{"compound": "Cs4Cl3Br", "space_group": "Cmmm", "system": "Se substituting for Cl (site 2 of 2), 1 in 12", "method": "MACE-MPA-0 (machine-learned potential)", "substitutional energy [eV]": 2.52}
{"compound": "WRu6Al5", "space_group": "Cmmm", "system": "neutral tungsten on the aluminum site (site 3 of 3), supercell size: 36 atoms", "method": "HSE06 hybrid DFT", "average DOS within approximately ±0.4 eV of the Fermi level [states/eV per atom]": 0.258}
{"compound": "V3W5", "space_group": "P4/mmm", "method": "GGA-PBEsol", "K_0 [GPa]": 277}
{"compound": "LaCrAs2", "space_group": "R-3m", "system": "(11-20) surface, 6.0 Å film", "method": "HSE06 hybrid DFT", "work function φ [eV]": 3.65}
{"compound": "Zr3PtPd2Zn3", "space_group": "P31m", "system": "silver dopant on a palladium site, substituted fraction x = 1/6", "method": "PET-MAD-S 1.6 (machine-learned potential)", "substitutional energy [eV]": 1.58}
{"compound": "Sr2CuZn2Sb3", "space_group": "P63/mmc", "system": "neutral native zinc interstitial, 48-atom simulation cell, with respect to the elemental phases", "method": "r2SCAN+rVV10", "defect formation enthalpy ΔH_f [eV]": 1.46}
{"compound": "PdPtGe", "space_group": "I-4m2", "method": "PET-MAD-S 1.6 (machine-learned potential)", "shear modulus (VRH average) [GPa]": 39.58, "Young's modulus E in the Hill approximation [GPa]": 109.9, "second-order elastic constant C11 [GPa]": 210.8, "second-order elastic constant C12 [GPa]": 148.8, "second-order elastic constant C13 [GPa]": 150.6, "second-order elastic constant C33 [GPa]": 172.3}
{"compound": "Pd8Zn2As (001)", "space_group": "Immm", "system": "6.6 Å slab", "method": "HSE06 hybrid DFT", "work function φ [eV]": 4.89}
{"compound": "Ir2ZnGa (110)", "space_group": "P4/mmm", "system": "12.7 Å slab", "method": "r2SCAN meta-GGA", "theoretical electronic band gap [eV]": 0.00}
{"compound": "Zr2NiSi2 (010)", "space_group": "C2/m", "system": "7.7 Å slab", "method": "r2SCAN meta-GGA", "mean NN distance [angstrom]": 2.455, "slab thickness d between the centres of the outermost atoms [angstrom]": 6.082, "shortest interatomic contact [angstrom]": 2.213}
{"compound": "W4MoS6Te4", "space_group": "Cm", "system": "two-dimensional structure, layer count 1", "method": "HSE06+D3(BJ)", "remark": "doubtful", "valence band maximum below the vacuum level [eV]": 5.19}
{"compound": "CoFe", "space_group": "P-6m2", "system": "nickel dopant on an iron site, substituted fraction x = 1/18", "method": "PET-OMat-S (machine-learned potential)", "substitutional energy [eV]": -0.36}